Calculated properties

Task: estimate the LAK result for ordered Al0.5Ga0.5 [#166] (-1.5% (0001) biaxial strain).
Answer: computed band gap 0.0 eV

Q: What does HSE06 give for a 2D sheet of americium oxybromide (biaxially strained in plane by +2.25%) (remark: doubtful)?
A: The computed band gap is 2.3 eV.

Task: estimate the HSE06 result for Y3ScGa4 [Im-3m].
Answer: computed band gap 0.0 eV

Task: estimate the r2SCAN result for beta1-Cu3Al [#225] (-0.75% (110) biaxial strain).
Answer: computed band gap 0.0 eV